r²SCAN-L predicts that W3VCN (Imm2) (+3% biaxial strain in the (010) plane, other dimensions held) has a density of states within about 0.2 eV of the Fermi level of 0.436 states/eV per atom.